DFT-HSE06 run on aluminium antimonate [No. 109] finished: V/N = 10 Å³/atom
r2SCAN+rVV10 run on Cd₂CaSr₂As₂Se₂ [No. 166], neutral Se vacancy defect, Se-rich chemical potentials finished: energy of formation = 5.2 eV
DFT-r2SCAN run on Mo-Zn compound Mo₃Zn [No. 223] finished: E_f = 0.0 eV per atom
r2SCAN+rVV10 run on selenious anhydride [No. 4] finished: calculated band gap = 3.2 eV
DD-r2SCANH run on Be₂SiC₂ [No. 137] finished: calculated band gap = 2.0 eV
r2SCAN+U run on copper vanadium oxide CuVO₄ [No. 15] finished: E_f = -1.6 eV per atom
DFT-r2SCAN run on Ba6Ga2O9 [I4/m] finished: E_f = -2.7 eV per atom
DFT-r2SCAN run on bismuth orthoborate [No. 198] finished: calculated band gap = 3.7 eV